Mobile holes (h⁺) in AlLiK2P2 (Ibam, #72) was studied in r2SCAN with spin–orbit coupling, where its Seebeck coefficient at 300 K and a carrier concentration of 1e+18 cm⁻³ equals 617 μV/K, its Seebeck coefficient at 300 K and a carrier concentration of 1e+19 cm⁻³ equals 419 μV/K, its Seebeck coefficient at 300 K and a carrier concentration of 1e+20 cm⁻³ equals 221 μV/K and its Seebeck coefficient at 300 K and a carrier concentration of 1e+21 cm⁻³ equals 50 μV/K.